Within PBEsol ΔSCF on r2SCAN+rVV10 geometries, a surface In atom (bonded to 5 O; 1.3 Å below the surface's top heavy atom; one of 3 alike) of hydroxyl-terminated bixbyite In2O3(111) with 3.4 bridging OH groups per square nanometer is found to have an EB(In 3d5/2) − EB(substrate In 3d5/2) of 0.21 eV.

An In atom (in C2H6In; bonded to 2 C, and to 2 F of the surface) of reacted InMe3 (split into C2H6In (on F) and CH3 (on Al)) on non-crystalline Al2O3 carrying 7.2 fluorine atoms per nm² of surface (coverage 0.90 × 10¹⁴ cm⁻²) was studied in r2SCAN ΔSCF on r2SCAN+rVV10 geometries (remark: not checked against measurements; one small patch, and a learned potential made the glass; the surface is metastable, as it has a lower form; other products may be lower), where its binding-energy shift ΔEB of the In 3d5/2 peak from In with 3 C neighbours in trimethylindium vapour equals 1.92 eV, its initial-state part of the In 3d5/2 shift (relative to In bonded to 3 C in gaseous InMe3) equals 2.48 eV and its final-state (screening) part of the In 3d5/2 shift (relative to In bonded to 3 C in gaseous InMe3) equals -0.56 eV.

Within HSE06 ΔSCF on r2SCAN+rVV10 geometries, an In atom (bonded to 3 N, and to 2 O of the surface) of intact adsorbed In(NMe2)3 on bare amorphous InGaZnO4 (coverage 0.86 per nm²) (remark: not checked against measurements; one small patch, and a learned potential made the glass) is found to have a core-level In 3d5/2 binding-energy shift (relative to In bonded to 3 N in gaseous In(NMe2)3) of 0.62 eV.

An In atom (bonded to Ni of the surface) of reacted InCl3 (split into In (on Ni) and 3 × Cl (on Si)) on clean NiSi(010) (Pnma setting, b the shortest axis) (coverage 0.89 × 10¹⁴ cm⁻²) was studied in PBEsol ΔSCF on r2SCAN+rVV10 geometries (remark: not checked against measurements; the thin slab distorts; the surface is metastable, as it has a lower form; other products may be lower), where its indium 3d5/2 core-electron binding energy shift (ΔCEBE) from In bonded to 3 Cl in gaseous InCl3, after addition of the work function of the surface without adsorbate equals -4.10 eV.

Within HSE06 ΔSCF on r2SCAN+rVV10 geometries, a surface In atom (bonded to 3 P, and to Br of the adsorbate; 0.2 Å below the adsorbate-free surface's top heavy atom) beside reacted HBr (split into Br (on In) and H (on P)) on clean InP(110) slab (coverage 0.68 × 10¹⁴ cm⁻²) (remark: its lab check passed, but had no case like this; other products may be lower) is found to have an EB(In 3d5/2) − EB(substrate In 3d5/2) of -0.32 eV.

An In atom (bonded to 3 Br) of gaseous indium tribromide (InBr3) (free gas-phase molecule) was studied in r2SCAN ΔSCF on r2SCAN+rVV10 geometries (remark: its lab check passed, but lacked some of these elements), where its binding-energy shift ΔEB of the In 3d5/2 peak from In with 3 C neighbours in trimethylindium vapour equals 2.44 eV, its initial-state part of the In 3d5/2 shift (relative to In bonded to 3 C in gaseous InMe3) equals 2.63 eV and its final-state (screening) part of the In 3d5/2 shift (relative to In bonded to 3 C in gaseous InMe3) equals -0.19 eV.

Within HSE06 ΔSCF on r2SCAN+rVV10 geometries, an In atom (bonded to 3 N of the surface) of reacted InMe3 (split into In (on N) and 3 × CH3 (on Si)) on bare β-Si3N4(0001) (coverage 0.67 per nm²) (remark: not checked against measurements; the surface is metastable, as it has a lower form; other products may be lower) is found to have a binding-energy shift ΔEB of the In 3d5/2 peak from In with 3 C neighbours in trimethylindium vapour of 0.62 eV.

An In atom (bonded to 3 C, and to Al and 2 Ru of the surface) of intact adsorbed InMe3 on clean RuAl(110) slab (coverage 1.00 × 10¹⁴ cm⁻²) was studied in PBEsol ΔSCF on r2SCAN+rVV10 geometries (remark: not checked against measurements; at best metastable, as a reacted form is lower), where its core-level In 3d5/2 binding-energy shift (relative to In bonded to 3 C in gaseous InMe3, after adding the adsorbate-free surface's work function) equals -2.06 eV.